DFT results

r²SCAN with half a core hole run on a-InGaZnO4 model prepared by cooling at 270 K/ps, O atom (neighbours Ga at 1.92 Å (which has 4 O), Zn at 2.16 Å (4 O), In at 2.16 Å (6 O), In at 2.23 Å (5 O); 1.53 Å from the defect) at an O vacancy (charge +2; the missing O was bonded to 1 In and 2 Ga; nearest metals Ga at 2.0 Å, In at 2.1 Å, In at 2.8 Å, Ga at 3.0 Å and Ga at 3.1 Å) (remark: such values missed their lab check; a learned potential made the glass) finished: shift of the onset of the O K-edge absorption (relative to the same atom without the defect) = 0.14 eV, shift of the centroid of the O K-edge absorption (relative to the same atom without the defect) = -0.45 eV